Calculated properties

Calculations on RbCl3 (R-3m) with r2SCAN+rVV10, averaged at 300 K yield an avg. mh* of 4.26 m_0. Calculations on CsLuC2O6 (I-4m2) with hybrid DFT (HSE06) yield an electronic part of the relative permittivity (εel) of 2.31, a min. optical phonon freq. (Γ point) of 44 1/cm and an ω_max(Γ) with LO–TO splitting of 1663 1/cm. Calculations on Cu3N (Pm-3m) with hybrid DFT (HSE06) yield a calculated energy band gap of 0.9 eV. Experiment gives it a band gap of 1.75 eV. Calculations on CuBr-IV (P4/nmm) with hybrid DFT (HSE06) yield a calculated energy band gap of 2.5 eV. Experimentally, CuBr (cubic, F-43m) has a band gap of 2.94 eV (300 K, direct). With a learned potential, quasi-harmonic to first order, on a structure that the potential relaxed and DFT didn't, we obtain for Gd3TiBi5 (P63/mcm) an average linear thermal expansion coefficient at 300 K (machine-learning potential) of 14.7 ppm/K, an average coefficient of linear thermal expansion between 300 and 1000 K from a machine-learned interatomic potential of 14.9 ppm/K, an average Grüneisen parameter at 300 K from a machine-learning potential of 1.95, a constant-volume temperature derivative of pressure at 300 K from a machine-learned force field of 2.95 MPa/K, a linear thermal expansion coefficient along the a axis at 300 K from a machine-learning potential of 13.4 ppm/K and a MLIP-predicted axial thermal expansion coefficient αb at 300 K of 13.4 ppm/K. Calculations on BSCl (P21/c) with r2SCAN+rVV10 yield a total magnetic moment per atom of 0.0 μ_B/atom. Calculations on L12 ytterbium trialuminide with DFT (r2SCAN) yield a phonon-limited resistivity at 300 K along the most conductive direction (r2SCAN) of 9.78 micro-ohm cm. Calculations on sodium orthovanadate (Na3VO4) (P-421c) with DFT (r2SCAN) yield a total magnetic moment per atom of 0.0 μ_B/atom.